First-principles data

Formula; Space group; Theory; Bulk modulus [GPa]
CeCsMnO3; Cmcm; r2SCAN+U; 44
Ga2Hf2Sc; P4/mbm; r²SCAN; 115
YPd9Sn2; P4/mmm; r²SCAN; 156
Na5H29I2O24; P-1; r2SCAN+rVV10; 24